Simulation summary

According to r2SCAN meta-GGA, Ba2S6TiZr in R-3m, #166 has an energy separation ΔE to the next valence band of 0.09 eV.